According to DFT-PBEsol, Al₂BAs₃ in Imm2, #44 (+1.5% shear strain between [001] and [100]) (remark: without LO-TO splitting) has a highest zone-center phonon frequency of 598 cm-1.
At the DFT-r2SCAN level, NaH₆PO₆ in P2₁2₁2₁, #19 (at 7.5 GPa) (remark: without LO-TO splitting) shows a highest zone-center phonon frequency of 3718 cm-1.
According to SevenNet-l3i5 (machine-learned potential), Mn₃Co₄ in R3̄m, #166 (remark: without LO-TO splitting) has a highest zone-center phonon frequency of 450 cm-1.
At the rVV10 level, C₅FeS₅ in C2/c, #15 (at 2 GPa) (remark: without LO-TO splitting) shows a highest zone-center phonon frequency of 1376 cm-1.
According to DFT-PBEsol, GaNbHfC in P6̄m2, #187 (remark: without LO-TO splitting) has a highest zone-center phonon frequency of 631 cm-1.
At the MACE-MPA-0 (machine-learned potential) level, HfSeCl₂ in R3m, #160 (remark: without LO-TO splitting) shows a highest zone-center phonon frequency of 320 cm-1.
According to PET-OMat-S+D3(BJ) (machine-learned potential), Mg₄Te₂I₃Br in Cm, #8 (remark: without LO-TO splitting) has a highest zone-center phonon frequency of 294 cm-1.
At the MACE-MPA-0 (machine-learned potential) level, TiFe₃Bi₃PbO₁₂ in R3, #146 (remark: without LO-TO splitting) shows a highest zone-center phonon frequency of 688 cm-1.
At the GFN1-xTB (tight binding) level, ZnPb₃Te₄ in P4̄3m, #215 (remark: without LO-TO splitting) shows a highest zone-center phonon frequency of 152 cm-1.
According to DFT-PBEsol, Z-phase CrTaN (remark: without LO-TO splitting) has a highest zone-center phonon frequency of 592 cm-1.
At the MACE-MPA-0 (machine-learned potential) level, BiTlInCs in R3m, #160 (remark: without LO-TO splitting) shows a highest zone-center phonon frequency of 79 cm-1.
According to DFT-PBEsol, MgLiP in P4/nmm (remark: without LO-TO splitting) has a highest zone-center phonon frequency of 455 cm-1.